Task: estimate the PET-OMat-S (machine-learned potential) result for a neutral vacancy on the In sublattice (V(In)) in InAs (space group No. 156) (supercell size: 36 atoms, chemical potential limit: As-rich).
Answer: formation enthalpy 2.63 eV

Task: estimate the revTPSS result for a neutral native Y interstitial (Y(i)) in YB6 (space group No. 221) (supercell size: 28 atoms, chemical potential limit: Y-rich) (remark: doubtful: it includes the strain energy of another functional's geometry).
Answer: formation enthalpy 4.29 eV

Q: What does SevenNet-l3i5 (machine-learned potential) give for a neutral N-on-C antisite (N(C)) in Hf4C3N (space group No. 221) (supercell size: 32 atoms, reference: pure elements)?
A: The formation enthalpy is -1.72 eV.

Task: estimate the PBE result for a neutral Nb-on-Si antisite (Nb(Si)) (next to 1 Mo, 3 Nb, 9 Si and 1 Ta) in TaNbMoSi6 (space group No. 3) (supercell size: 36 atoms, reference: pure elements).
Answer: formation enthalpy 1.87 eV

Task: estimate the PBE result for a neutral vacancy on the Zr sublattice (V(Zr)) in ZrTaC2 (space group No. 123) (supercell size: 32 atoms, reference: pure elements).
Answer: formation enthalpy 6.53 eV

Q: What does AM05 give for a neutral Nb-on-Zr antisite (Nb(Zr)) in ZrNbO4 (space group No. 115) (supercell size: 24 atoms, reference: pure elements) (remark: doubtful: it includes the strain energy of another functional's geometry)?
A: The formation enthalpy is 3.59 eV.

Task: estimate the PBE result for a neutral vacancy on the Ti sublattice (V(Ti)) in BaSrTi2O6 (space group No. 44) (supercell size: 30 atoms, reference: pure elements).
Answer: formation enthalpy 14.26 eV

Q: What does PBE give for a neutral vacancy on the Sc sublattice (V(Sc)) in Sc2InGaN4 (space group No. 166) (supercell size: 32 atoms, reference: pure elements) (remark: doubtful: it includes the strain energy of another functional's geometry)?
A: The formation enthalpy is 8.38 eV.

Task: estimate the MACE-MPA-0 (machine-learned potential) result for a neutral P-on-As antisite (P(As)) in Ga4P2AsSb (space group No. 160) (supercell size: 32 atoms, reference: pure elements).
Answer: formation enthalpy -0.13 eV

Task: estimate the PBE result for a neutral vacancy on the Na sublattice (V(Na)) in ordered Na0.5K0.5Cl (space group No. 166) (supercell size: 28 atoms, reference: pure elements).
Answer: formation enthalpy 4.87 eV

Q: What does PET-OMat-S (machine-learned potential) give for a neutral Mo vacancy in A15 Mo3Ge (space group Pm-3n) (32-atom cell, Mo-rich)?
A: The formation enthalpy is 1.87 eV.

Task: estimate the PBE result for a neutral native Al interstitial (Al(i)) in In2GaAlO6 (space group No. 187) (supercell size: 30 atoms, reference: pure elements) (remark: doubtful: it includes the strain energy of another functional's geometry).
Answer: formation enthalpy 3.45 eV

Task: estimate the PBE result for a neutral vacancy on the Si sublattice (V(Si)) in Ge5Si (space group No. 8) (30-atom supercell at +1% equibiaxial strain parallel to (001), Si-rich growth conditions) (remark: doubtful: it includes the strain energy of another functional's geometry).
Answer: formation enthalpy 2.06 eV

Task: estimate the r2SCAN result for a neutral Br-on-Cl antisite (Br(Cl)) (site 1 of 3) in Tl5RbCl5Br (space group No. 47) (supercell size: 24 atoms, reference: pure elements) (remark: doubtful: it includes the strain energy of another functional's geometry).
Answer: formation enthalpy 0.19 eV

Task: estimate the LDA result for a neutral Sn-on-Se antisite (Sn(Se)) (site 2 of 3) in HfSnSSe3 (space group No. 156) (supercell size: 24 atoms, reference: pure elements) (remark: doubtful: it includes the strain energy of another functional's geometry).
Answer: formation enthalpy 2.68 eV

Task: estimate the PET-OMat-S (machine-learned potential) result for a neutral As-on-Nb antisite (As(Nb)) (next to 2 As and 4 P) in ordered NbAs0.5P0.5 (space group No. 44) (supercell size: 36 atoms, reference: pure elements).
Answer: formation enthalpy 3.11 eV

Q: What does BLYP give for a neutral Mn vacancy in 4H-BaMnO3 (space group P63/mmc) (40-atom cell, from the pure elements) (remark: not the ground state; doubtful: it includes the strain energy of another functional's geometry)?
A: The formation enthalpy is 5.62 eV.

Task: estimate the PBE result for a neutral W vacancy in TiW2B6 (space group R-3m) (36-atom cell, from the pure elements).
Answer: formation enthalpy -0.62 eV

Q: What does MACE-MPA-0 (machine-learned potential) give for a neutral Pb interstitial in PbSb2O6 (space group P-31m) (27-atom cell, from the pure elements)?
A: The formation enthalpy is 2.60 eV.

Q: What does PBEsol give for a neutral vacancy on the N sublattice (V(N)) (site 1 of 7) in Hf7ZrCN7 (space group No. 1) (supercell size: 32 atoms, reference: pure elements) (remark: doubtful)?
A: The formation enthalpy is 3.31 eV.

Q: What does r2SCAN give for a neutral vacancy on the Si sublattice (V(Si)) (site 7 of 15) in ordered Ge0.0625Si0.9375 (space group No. 8) (supercell size: 48 atoms, chemical potential limit: Si-rich) (remark: doubtful)?
A: The formation enthalpy is 3.05 eV.

Task: estimate the PBE+D3(BJ) result for a neutral Se vacancy (2-fold site) in Sb2Se3 (space group Pnma) (40-atom cell, Sb-rich).
Answer: formation enthalpy 1.24 eV

Task: estimate the LAK result for a neutral C interstitial in V (space group Im-3m) (32-atom cell, from the pure elements) (remark: doubtful: it includes the strain energy of another functional's geometry).
Answer: formation enthalpy -0.75 eV

Task: estimate the PET-OMAD-S+D3(BJ) (machine-learned potential) result for a neutral vacancy on the As sublattice (V(As)) (site 5 of 6) in Ga2AlAs3 (space group No. 6) (supercell size: 24 atoms, reference: pure elements).
Answer: formation enthalpy 2.94 eV